| Crystal | Space group | Case | Method | Remark | Result |
|---|---|---|---|---|---|
| a-InGaZnO (In:Ga:Zn = 3:2:1) | - | In atom (bonded to 5 O; to 6 O without the defect; 2.28 Å from the defect) at an O vacancy (charge +2; the missing O was bonded to 3 In; nearest metals In at 2.0 Å, In at 2.3 Å, In at 2.4 Å, Ga at 3.1 Å and Ga at 3.4 Å) | r²SCAN | such values missed their lab check, which had only other elements; a learned potential made the glass | QCC C_Q for In-115 -191 MHz; quadrupolar asymmetry 0.82 |
| wurtzite GaN | P63mc | Ir on Ga's site, charge +1, spin 1/2, about Cs symmetry, nucleus: Ir with 4 N at 1.97 to 2.00 Å, part of the defect and with the most spin | DD-PBE0 on HSE06 geometries | - | net spin within the atom's Voronoi cell 0.559 electrons |
| amorphous InGaO_x (In/Ga = 1/5) | - | O atom (bonded to 3 Ga; 3.56 Å from the defect) at interstitial H (charge +1; as a hydroxyl; nearest metals Ga at 2.3 Å, Ga at 2.5 Å, Ga at 2.6 Å, Ga at 3.0 Å and Ga at 3.2 Å) | r²SCAN | not checked against measurements; a learned potential made the glass; without the cell's charged background, about 0.2 eV higher per unit of positive charge; with the core hole its sign may differ | initial-state O 1s core-level shift (CLS) from the mean O binding energy in the defect-free film 0.60 eV; initial-state chemical shift of the O 1s XPS binding energy from the same atom's defect-free value 0.32 eV |
| hydroxylated (101) face of α-cristobalite SiO$_2$ with 4.9 OH nm⁻² present as single silanols | - | gain peak (mostly the O-H stretch of OH bonded to Hf; the 2nd highest in wavenumber of 3 such) in the infrared difference spectrum (after less before, reacting groups only, field normal to the surface, 20 cm-1 line width) of the step O-Hf(C5H5)(OH)2* + H2O → O-Hf(OH)3* + CpH (earlier: HfCp(NMe2)3 binds at O-H and loses NMe2 as HNMe2, then H2O replaces the grafted group's NMe2 with OH, releasing HNMe2 (twice)), lateral cell size 1.6 nm² | r2SCAN+rVV10 | not checked against measurements; the product may have lower forms | infrared intensity per cell of a single line as high as the gain peak 17 km/mol |
| Y(C$_5$H$_7$O$_2$)(OH)(H$_2$O)$_5$⁺ (aq) | - | square antiprismatic, singlet, ligand bound by 2 carbonyl O; ligand, in any protonation state: acetylacetonate | B3LYP-D4/C-PCM with 12 explicit outer waters | - | mean Y–O bond length to the ligand's carbonyl group 2.354 Å; mean Y–O(hydroxo) distance 2.272 Å; mean Y–O(aqua) distance 2.464 Å; count of donated hydrogen bonds to outer-sphere water 9; number of H-bonds accepted from outer-shell waters 7 |
| Si0.5Ge0.5(100), with OH on each dimer's Si and H on its Ge, on alternate sides of the row | - | band of the Si-O stretch of OH bonded to Si (mixed with the bend of OH bonded to Si; motion of the slab's own bonds; the lower in wavenumber of 2 such; 3 modes per cell) at the reacting site before the step O-H* + SiMe3(NMe2) → O-SiMe3* + HNMe2, 1.2 nm² cell | r2SCAN+rVV10 | not checked against measurements; one random arrangement of the alloy | infrared intensity per cell for polarization perpendicular to the surface 230 km/mol |
| bismuth at the Σ13 (510)[001] symmetric tilt boundary of body-centered cubic Mo | - | 1 solute atom per 0.76 nm² | PBEsol | only its sign in r2SCAN was checked against measurements | Rice-Wang strengthening energy per solute atom (positive = strengthening, negative = embrittling), solute left at its as-cleaved site -2.46 eV |
| amorphous InGaZnO4 with 6.9 OH per nm² | - | band of the umbrella of SiH3 bonded to O (mixed with the antisymmetric deformation of SiH3 bonded to O; one mode per cell) at the reacting site before the step O-H* + O-SiH3* → (O)2SiH2* + H2 (earlier: SiH3(NiPr2) binds at O-H and loses NiPr2 as HNiPr2), 1.2 nm² cell | PBEsol | not checked against measurements; one small patch, and a learned potential made the glass | infrared intensity per cell for polarization perpendicular to the surface 21 km/mol |
| clean (100) surface of TiN | - | C atom (bonded to 2 H, N and C; C-N 1.48 Å, C-C 1.52 Å; one of 3 alike) of intact adsorbed Hf(NEtMe)4, surface concentration Γ = 0.56 nm⁻² | RPBE ΔSCF on r2SCAN+rVV10 geometries | its lab check passed, but had no case like this; the hole is probably overscreened in this small cell | C 1s core-level binding energy (CLBE, Fermi-level reference, aligned to one measured peak) 286.63 eV |
| ZrSiO$_4$ (zirconium(IV) silicate) | I4$_1$/amd, #141 | Ca$_{\mathrm{i}}$ migration, path: the lowest for long-range travel along one line, charge +2 | r²SCAN | not checked against measurements | diffusion barrier at -1.5% volume change under isotropic (hydrostatic) strain 0.057 eV; diffusion barrier at +1.5% volume change under isotropic (hydrostatic) strain 0.079 eV; E$_m$ at -2% biaxial (001) in-plane strain 0.077 eV; E$_m$ at +2% biaxial (001) in-plane strain 0.056 eV; diffusion barrier for the most favourable orientation under uniaxial [100] loading, strain -1% 0.106 eV; diffusion barrier for the most favourable orientation under uniaxial [100] loading, strain +1% 0.095 eV |
| single Ti adatom at a close-packed step of Ni(100) | - | - | r2SCAN+rVV10 | this method missed its lab check on barriers | activation energy for adatom hopping on the upper terrace 0.513 eV; migration barrier along the step bottom, by hopping 0.377 eV; energy barrier for an adatom at the upper step edge to hop down to the lower terrace 1.233 eV; Ehrlich–Schwöbel barrier via hopping (saddle-point energy at the step minus that on the terrace) 1.008 eV; step-descent barrier by exchange, from the upper step edge 0.578 eV; step-edge (Ehrlich–Schwoebel) barrier for interlayer exchange, descent saddle minus terrace saddle 0.353 eV |
| β-Si$_3$N$_4$(0001) with 6.0 NH$_2$/nm² and 6.0 NH/nm² | - | band of the antisymmetric C-H stretch of CH3 bonded to C (4 modes per cell) at the reacting site after the step Ru(dmbd)(CO)3 → Ru(dmbd)(CO)2* + CO (dmbd = 2,3-dimethylbutadiene), lateral cell size 1.5 nm² | r2SCAN+rVV10 | such values missed their lab check in r2SCAN+rVV10; the product may have lower forms | ν̃_harm of the band's lowest-wavenumber component 3069 cm⁻¹; harmonic vibrational frequency of the band's highest mode 3115 cm⁻¹ |
| PF_ads → F_ads + P_ads on the (100) surface of rhodium | - | - | RPBE//rev-vdW-DF2 | - | E$_a$ from the adsorbed reactant 1.42 eV |
| bulk ScF3 | Pm-3m | etch reaction ScF3(s) + 2 Hdmae(g) → ScF(dmae)2(g) + 2 HF(g) (dmae = 2-dimethylaminoethoxide) | HSE06-D3(BJ)//r2SCAN+rVV10 | only r2SCAN+rVV10 has a lab check's verdict | overall energy of reaction per atom etched 3.11 eV |
| HfO$_2$ cluster model HfF$_3$-OHf(OH)$_3$ in the intermediate state of its Hf–O bond-breaking reaction with HCl in water | - | 3 further explicit waters, etchant at 1 mol/L, its parts already together, a path on which the metal first binds the new group; at this point: with the bond whole and a new group other than water on the metal | ωB97M-V/SMD//B3LYP-D4 | - | Wiberg bond order between the central Hf and the leaving O 0.52; charge of the central Hf in Knizia's intrinsic atomic orbital scheme 1.75 e; charge of the departing O atom in the intrinsic atomic orbital basis -0.80 e; bond order (Wiberg) of the new Hf–Cl linkage 0.74 |
| Ru(0001) surface with a 1/4 ML p(2×2) oxygen adlayer in hcp hollow sites | - | C atom (in CH3; bonded to 3 H, and to Ru of the surface) of reacted ZnMe2 (split into CH3Zn (on Ru) and CH3 (on Ru)), surface concentration Γ = 0.99 nm⁻² | r2SCAN ΔSCF on r2SCAN+rVV10 geometries | not checked against measurements; other products may be lower | ΔBE(C 1s) + Φ(adsorbate-free surface), relative to C coordinated to 3 H and one Zn in gaseous ZnMe2 -2.03 eV; initial-state part of the C 1s shift (relative to C bonded to 3 H and Zn in gaseous ZnMe2, after adding the adsorbate-free surface's work function) 0.96 eV; final-state (screening) part of the C 1s shift (relative to C bonded to 3 H and Zn in gaseous ZnMe2, after adding the adsorbate-free surface's work function) -2.99 eV |